First-principles data

When nitrogen substituting for oxygen paired with a copper interstitial (N_O–Cu_i) in alpha-alumina (C1 geometry, q = +1) is calculated with RPBE at r2SCAN's lattice, the mean bond length d_N–Al from the defect N to its 2 nearest Al atoms (80-atom host supercell, 1×1×1 k-mesh) is 1.903 Å.